1. RbTeO3 (space group R3m): r²SCAN density 5.89 g/cm³, energy above competing phases 132 meV/atom, cohesive energy 3.59 eV/atom
2. ClF3Hf (space group Cmcm): rev-vdW-DF2 density 5.16 g/cm³, energy above competing phases 76 meV/atom
3. LiNbTe2 (space group P21/m): r²SCAN density 6.40 g/cm³, cohesive energy 3.91 eV/atom, states at Fermi level 0.286 per eV per atom
4. KBe2Zn2P3 (space group R-3m): r²SCAN density 3.23 g/cm³, cohesive energy 3.08 eV/atom